Simulation summary

With MACE-MPA-0 (machine-learned potential), we obtain for BiGaO4 (P3121) (remark: without LO-TO splitting) a highest Γ-point phonon frequency of 657 cm-1.

With PBE+D3(BJ), we obtain for HfPtS2Se2 (Pm) (+4.5% shear strain between [010] and [100]) (remark: without LO-TO splitting) a highest Γ-point phonon frequency of 328 cm-1.

With DFT-r2SCAN, we obtain for AuIn2 (Fm-3m) (remark: without LO-TO splitting) a highest Γ-point phonon frequency of 120 cm-1.

Calculations on a 2D sheet of cobalt(II) chloride (CoCl2) (+1.5% uniaxial strain along a shortest lattice vector, other dimensions held) with PW91 (remark: without LO-TO splitting) yield a highest Γ-point phonon frequency of 248 cm-1.

Calculations on ThNi4Al8 (I4/mmm) with PET-OMat-S (machine-learned potential) (remark: without LO-TO splitting) yield a highest Γ-point phonon frequency of 368 cm-1.

With MACE-MPA-0 (machine-learned potential), we obtain for NbCoLa2S6 (P4/mmm) (remark: without LO-TO splitting) a highest Γ-point phonon frequency of 393 cm-1.

With MACE-MPA-0 (machine-learned potential), we obtain for rock salt hafnium carbide (Fm-3m) (-3% uniaxial strain along [001]) (remark: without LO-TO splitting) a highest Γ-point phonon frequency of 477 cm-1.

With SevenNet-l3i5 (machine-learned potential), we obtain for rock-salt LaTe (Fm-3m) (remark: without LO-TO splitting) a highest Γ-point phonon frequency of 117 cm-1.